Simulation summary

RbTl3V2O7 in P-3m1, N on O's site
functional: r2SCAN, against HSE06's band edges
defect's deepest level, from the nearer band edge: 0.75 eV
dopant acceptor level above the valence-band top: 0.75 eV

wurtzite CdSe in P63mc, Ag on Cd's site
functional: r2SCAN, against HSE06's band edges
defect's deepest level, from the nearer band edge: 0.65 eV
Ag's acceptor level above the valence-band top: 0.65 eV

In₇AsP₆ in I4̄m2, H in an interstitial position
functional: r2SCAN+rVV10, against HSE06's band edges
defect's deepest level, from the nearer band edge: 0.17 eV
defect's donor level, below the conduction-band bottom: 0.17 eV
defect's acceptor level, above the valence-band top: 1.06 eV
formation energy of interstitial H⁺ at the valence-band top: 0.95 eV

TeSe₃O in P1, Sb-for-Te substitution
functional: r2SCAN+rVV10, against HSE06's band edges
defect's deepest level, from the nearer band edge: 0.11 eV
defect's acceptor level, above the valence-band top: 0.11 eV